DFT results

Q: What does r2SCAN meta-GGA give for ScPd9Sb2 [P4/mmm]?
A: The real dielectric function ε_1(633 nm) is 0.21 and the imaginary part of the dielectric function at 633 nm is 30.

Q: What does r2SCAN+rVV10 give for CsSrTaS4 (cesium strontium tantalum sulfide) [P2_1/m]?
A: The electron DOS mass m_de is 2.1 m_0, the effective conduction band density of states (300 K) is 7.4e+19 cm⁻³, the energy separation between the two lowest conduction bands is 0.24 eV, the hole effective mass m_h* is 1.5 m_0, the valence band DOS mass is 3.6 m_0 and the valence band effective density of states N_v at 300 K is 1.7e+20 cm⁻³.

Q: What does r2SCAN meta-GGA give for RbHgZnF6 [C2/m]?
A: The rubidium electric field gradient (V_zz) is 0.69 ×10²¹ V/m², the rubidium electric field gradient (EFG) asymmetry parameter is 0.99, the absolute value of the nuclear quadrupole coupling constant of rubidium is 2.22 MHz and the highest-frequency Rb NQR line is 1.28 MHz.

Q: What does r2SCAN+rVV10 give for CsYZnTe2Se [Cmcm]?
A: The cesium electric field gradient (V_zz) is 5.66 ×10²¹ V/m², the cesium electric field gradient (EFG) asymmetry parameter is 0.01, the absolute value of the nuclear quadrupole coupling constant of cesium is 0.470 MHz, the highest-frequency Cs NQR line is 0.101 MHz, the yttrium electric field gradient (V_zz) is 2.34 ×10²¹ V/m² and the yttrium electric field gradient (EFG) asymmetry parameter is 0.60.

Q: What does r2SCAN+rVV10 give for C10H24GaN3 [P-1]?
A: The G-modulus is 6.5 GPa, the Young's modulus (Y) is 16.3 GPa, the negative ratio of transverse to axial strain is 0.25, the D_calc is 1.41 g/cm3, the bulk modulus (K) is 10.4 GPa and the universal anisotropy index (5G_V/G_R + K_V/K_R − 6) is 0.67.

Q: What does r2SCAN meta-GGA give for Zr3Ru2IrGa3 [P-62m]?
A: The K_0 is 170 GPa.

Q: What does r2SCAN+U+rVV10 give for FeGeF4 [C2/c]?
A: The mean Fe spin moment together with the spin it induces in its surroundings is 4 μ_B.

Q: What does HSE06 hybrid DFT give for LiTl2V3F12 (lithium thallium vanadium fluoride) [R-3m]?
A: The size of the largest magnetic moment inside any vanadium atomic sphere is 1.51 μ_B.

Q: What does r2SCAN+U give for Cs2LiCeF6 (cesium lithium cerium fluoride) [Fm-3m]?
A: The local magnetic moment on Ce is 0.94 μ_B.

Q: What does r2SCAN meta-GGA give for Au7Zn3 intermetallic [C2/m]?
A: The atomic volume is 16 A^3/atom.

Task: estimate the r2SCAN meta-GGA result for Ca2HfNbAs4 [P2/m].
Answer: L* value 66, CIELAB a* 2, CIELAB yellow-blue coordinate b* 2 and CIE 1976 a,b chroma 3

Task: estimate the r2SCAN meta-GGA result for Sc5Mg2NiPd2 intermetallic [P4/mbm].
Answer: 3d-projected local density of states at the Fermi level per eV per scandium atom 0.93, 3d-projected local density of states at the Fermi level per eV per nickel atom 0.37 and 4d-projected local density of states at the Fermi level per eV per palladium atom 0.087

Task: estimate the r2SCAN+rVV10 result for Ag4I2BrCl [I-42m].
Answer: electron DOS mass m_de 0.21 m_0, effective conduction band density of states (300 K) 2.4e+18 cm⁻³, energy separation between the two lowest conduction bands 1.05 eV, hole effective mass m_h* 1.3 m_0, valence band DOS mass 4.3 m_0 and valence band effective density of states N_v at 300 K 2.3e+20 cm⁻³

Task: estimate the r2SCAN meta-GGA result for MnRu6Ga5 [Cmmm].
Answer: ρλ along the worst axis 15.7 ×10⁻¹⁶ Ω m²

Q: What does r2SCAN meta-GGA give for ScTi3Sb2 (scandium titanium antimonide) [I4mm]?
A: The magnetisation μ_0M is 0.11 T and the electron spin polarisation at ε_F is 7 %.

Q: What does r2SCAN+U+rVV10 give for CsAgMoCl6 (cesium silver molybdenum chloride) [P312]?
A: The mean Mo spin moment together with the spin it induces in its surroundings is 2 μ_B.

Q: What does r2SCAN meta-GGA give for SrNi4P6 (strontium nickel phosphide) [C2/c]?
A: The electron band mass is 0.33 m_0.

Q: What does r2SCAN+U give for Ag2CuCdCl6 (silver copper cadmium chloride) [P1]?
A: The ΔE_f is -0.8 eV per atom.

Q: What does r2SCAN+rVV10 give for BaSnS3 (barium tin sulfide) [Cmcm]?
A: The electron effective mass along the a axis is 0.16 m_0, the electron effective mass along b is 0.23 m_0 and the m_e*[001] is 0.30 m_0.

Task: estimate the r2SCAN meta-GGA result for TaNb3Zn8 [P3m1].
Answer: occupation n_5d per Ta atom 4.5, barycentre of the filled part of the Ta 5d band referenced to the Fermi energy -1.41 eV, occupation n_4d per Nb atom 4.8, barycentre of the filled part of the Nb 4d band referenced to the Fermi energy -1.37 eV, occupation n_3d per Zn atom 9.9 and barycentre of the filled part of the Zn 3d band referenced to the Fermi energy -7.28 eV

Task: estimate the r2SCAN meta-GGA result for CaPdSn4 intermetallic [P2_1/m].
Answer: occupation n_4d per Pd atom 9.3, barycentre of the filled part of the Pd 4d band referenced to the Fermi energy -3.83 eV, occupation n_5s per Sn atom 1.6, barycentre of the filled part of the Sn 5s band referenced to the Fermi energy -7.20 eV, occupation n_5p per Sn atom 2.7 and barycentre of the filled part of the Sn 5p band referenced to the Fermi energy -3.25 eV

Q: What does r2SCAN meta-GGA give for Sc2RhGa3 [P63/mmc]?
A: The scandium electric field gradient (V_zz) is 0.60 ×10²¹ V/m², the scandium electric field gradient (EFG) asymmetry parameter is 0.00, the absolute value of the nuclear quadrupole coupling constant of scandium is 3.19 MHz, the highest-frequency Sc NQR line is 0.684 MHz, the rhodium electric field gradient (V_zz) is 3.54 ×10²¹ V/m² and the rhodium electric field gradient (EFG) asymmetry parameter is 0.00.

Task: estimate the r2SCAN+rVV10 result for C10H12CdO8 [C2/c].
Answer: average Bader charge of Cd 1.40 e, average Bader charge of H 0.27 e, average Bader charge of C 0.52 e and average Bader charge of O -1.24 e

Q: What does r2SCAN+rVV10 shifted to the HSE06 gap give for C8H20N6S2 [Cc]?
A: The zero-frequency electronic refractive index is 1.69, the ε_∞ is 2.87, the n at 589 nm is 1.72, the birefringence in the long-wavelength limit is 0.037, the Δn at 589 nm is 0.038 and the Abbe value is 37.

Task: estimate the r2SCAN+rVV10 result for C7H5MgNO5 [P2_1/c].
Answer: ⟨V_Bader⟩(N) 13.3 Å^3, ⟨V_Bader⟩(H) 4.2 Å^3, ⟨V_Bader⟩(Mg) 4.7 Å^3, ⟨V_Bader⟩(C) 8.4 Å^3 and ⟨V_Bader⟩(O) 16.8 Å^3

Q: What does r2SCAN meta-GGA give for Cd2(OH)3Cl [Pnma]?
A: The occupation n_3p per Cl atom is 5.7 and the chlorine 3p band centre (filled states only, valence band top at zero) is -2.02 eV.

Q: What does r2SCAN+rVV10 give for Na3SbSe3 [P213]?
A: The ⟨V_Bader⟩(Na) is 9.9 Å^3, the ⟨V_Bader⟩(Sb) is 27.4 Å^3 and the ⟨V_Bader⟩(Se) is 40.2 Å^3.

Task: estimate the r2SCAN meta-GGA result for Ca2LaIr2 intermetallic [Immm].
Answer: average Bader charge of Ca 1.33 e, average Bader charge of La 1.09 e and average Bader charge of Ir -1.87 e

Task: estimate the r2SCAN+rVV10 shifted to the HSE06 gap result for C10H18N4O4S3 [P-1].
Answer: threshold energy for direct absorption of 1 per micrometer 5.19 eV, calculated optical absorption onset relative to E_g 0.20 eV, threshold energy for direct absorption of 10 per micrometer 5.26 eV, direct contribution to the absorption coefficient at 589 nm 0.00 per μm and limiting efficiency of a 0.5-micrometre-thick solar cell based on the direct absorption spectrum 0.0 %

Task: estimate the r2SCAN meta-GGA result for Pd9InBi2 intermetallic [P4/mmm].
Answer: 4d-projected local density of states at the Fermi level per eV per palladium atom 0.23, 5s-projected local density of states at the Fermi level per eV per indium atom 0.041, 5p-projected local density of states at the Fermi level per eV per indium atom 0.17, 6s-projected local density of states at the Fermi level per eV per bismuth atom 0.040 and 6p-projected local density of states at the Fermi level per eV per bismuth atom 0.50

Q: What does r2SCAN shifted to the HSE06 gap give for Li2LaPuO2Se2 [P4mm]?
A: The ordinary index n_o at 589 nm (E ⊥ c) is 2.30 and the c-axis refractive index at 589 nm is 2.19.

Q: What does r2SCAN+rVV10 give for C10H12MnN2O8S2 [P2_1/c]?
A: The occupation n_2p per C atom is 2.6, the carbon 2p band centre (filled states only, valence band top at zero) is -5.83 eV, the occupation n_2p per O atom is 4.9, the oxygen 2p band centre (filled states only, valence band top at zero) is -5.00 eV, the occupation n_3p per S atom is 1.3 and the sulfur 3p band centre (filled states only, valence band top at zero) is -8.02 eV.